Calculated properties

α-cristobalite SiO$_{2}$(101) surface with 4.9 single silanol groups per nm², band of the symmetric C-H stretch of CH3 bonded to N (2 modes per cell) at the reacting site after the step O-H* + SiMe2(NMe2)2 → O-SiMe2(NMe2)* + HNMe2, 1.6 nm² cell / r2SCAN+rVV10 (remark: not checked against measurements; the product may have lower forms) / I$_{IR}$ per cell (E ⊥ surface) 33 km/mol
($\bar{1}$11) facet of monoclinic HfO$_{2}$ hydroxylated to 2.3 terminal and 2.3 bridging OH sites per nm², band of the O-H stretch of hydrogen-bonded OH bonded to two Hf (the lower in wavenumber of 2 such; one mode per cell) at the reacting site after the step O-H* + HfI4 → O-HfI3* + HI, 1.3 nm² cell / r2SCAN+rVV10 (remark: not checked against measurements; the product may have lower forms) / I$_{IR}$ per cell (E ⊥ surface) 31 km/mol
Si(100)-2×1 saturated with one OH and one H per dimer (OH groups aligned on one side of the row), band of the O-H stretch of OH bonded to Si (2 modes per cell) at the reacting site before the step O-H* + Hf(NEtMe)4 → O-Hf(NEtMe)3* + HNEtMe, 1.2 nm² cell / r2SCAN+rVV10 (remark: not checked against measurements; this method's intensities are noisy on Si and Ge, and weak ones by twofold or more) / I$_{IR}$ per cell (E ⊥ surface) 43 km/mol
OH-terminated α-Al$_{2}$O$_{3}$(0001) with 15.3 bridging OH nm⁻², band of the Al-O stretch of OH bonded to two Al (the lower in wavenumber of 2 such; 2 modes per cell) at the reacting site after the step O-H* + MoOCl4 → O-MoOCl3* + HCl, 1.4 nm² cell / rev-vdW-DF2 (remark: not checked against measurements; the product may have lower forms; less sure, as it couples to atoms that were held) / I$_{IR}$ per cell (E ⊥ surface) 2.7 km/mol
β-Si3N4(0001) with 6.0 NH2 and 6.0 NH per nm², band of the rock of SiH3 bonded to N (mixed with the skeletal bend at Si bonded to four N; the higher in wavenumber of 2 such; one mode per cell) at the reacting site after the step N-H* + SiH3(NiPr2) → N-SiH3* + HNiPr2, 1.5 nm² cell / rev-vdW-DF2 (remark: not checked against measurements; the product may have lower forms) / I$_{IR}$ per cell (E ⊥ surface) 13 km/mol
Ge(100)-2×1 saturated with one SH and one H per dimer (SH groups aligned on one side of the row), band of the bend of GeH bonded to three Ge (8 modes per cell), 1.3 nm² cell / rev-vdW-DF2 (remark: not checked against measurements) / I$_{IR}$ per cell (E ⊥ surface) 1.0 km/mol
saturated AlN(10$\bar{1}$0) with one Al–NH$_{2}$ bond per topmost Al and one N–H bond per topmost N, band of the Mo-Cl stretch of Cl bonded to Mo (one mode per cell) at the reacting site after the step N-H* + MoO2Cl2 → N-MoO2Cl* + HCl, 0.9 nm² cell / r2SCAN+rVV10 (remark: not checked against measurements; the product may have lower forms; less sure, as it couples to atoms that were held) / I$_{IR}$ per cell (E ⊥ surface) 7.4 km/mol